Crystal & Symmetry & Method & Volume [Å^3/atom] \\
\hline
ZnAl & Fd-3m, No. 227 & PET-OMat-S (machine-learned potential) & 16.5 \\